First-principles data

Q: What does r²SCAN+U give for Li2FeV(PO4)2F2 in P-1?
A: The zz component of the F electric-field-gradient tensor in its principal axis system is 7.70 ×10²¹ V/m² and the asymmetry parameter of the electric field gradient at F is 0.77.